Computed values

KSn2(PO4)3 in R-3 by HSE06 -> computed least direct gap 5.82 eV, computed band gap with spin-orbit coupling 5.80 eV, computed least direct gap with spin-orbit coupling 5.82 eV
Mn2PuSe4 in Cmcm by r2SCAN -> magnetisation 1.04 T, spin polarisation at Fermi level 100 %